First-principles data

HSE06 run on tetragonal BeAg2SnTe4 (#82) finished: V/N = 30.3 Å³/atom
r²SCAN run on triclinic Ga4Te3Se3 (#1) finished: V/N = 28.9 Å³/atom
GGA-PBEsol run on tetragonal V5RhSi2 (#115) finished: V/N = 12.6 Å³/atom
HSE06 run on hexagonal NaAlAsH (#186) finished: V/N = 18.7 Å³/atom